{"compound": "an O vacancy near the interface of orthorhombic Hf0.5Zr0.5O2(100) on amorphous SiO2", "system": "4.5 Å into the orthorhombic Hf0.5Zr0.5O2 from interface 2, at a site bonded to 1 Hf + 2 Zr", "method": "r²SCAN", "remark": "one site in one model; the same calculation in HSE06 missed its lab check", "Fermi energy, from the orthorhombic Hf0.5Zr0.5O2 VBM, at which charge states +2 and +1 are equally stable [eV]": 2.73, "Fermi energy, from the orthorhombic Hf0.5Zr0.5O2 VBM, at which charge states +1 and 0 are equally stable [eV]": 3.28, "Fermi energy, from the orthorhombic Hf0.5Zr0.5O2 VBM, at which charge states 0 and -2 are equally stable [eV]": 4.27}